Q: What does PBE give for NaBaBi (P-62m)?
A: The density ρ is 5.43 g/cc, the E_compound − E_competing phases is -86 meV/atom and the E_coh is 2.62 eV atom⁻¹.

Task: estimate the r²SCAN result for Ti3Ta2MoB4 (titanium tantalum molybdenum boride) (Amm2, No. 38).
Answer: total magnetic moment per atom 0.00 Bohr magnetons per atom

Task: estimate the r²SCAN+U result for FeMoO4 (P2/c).
Answer: cell volume per atom 12.5 A^3/atom

Task: estimate the HSE06 result for Pb3SiO5 (P1, No. 1).
Answer: calculated smallest direct band-gap energy E_g,dir 3.58 eV